First-principles data

| Crystal | Case | Functional | Remark | Energy of the adsorbed products relative to the separated reactants [eV] |
|---|---|---|---|---|
| a-HfO₂ (6.7 OH/nm²) | reaction O-H* + HfCl4 → O-HfCl3* + HCl at a full inhibitor layer of butyl(dimethylamino)dimethylsilane (bound by SiMe2(nBu)(NMe2) + H* → SiC6H15* + C2H7N; 2.5 per nm²), lateral cell area: 1.19 nm² | rev-vdW-DF2//r2SCAN+rVV10 | not checked against measurements; one patch of a glass that a learned potential made; other bonds change too | 0.54 |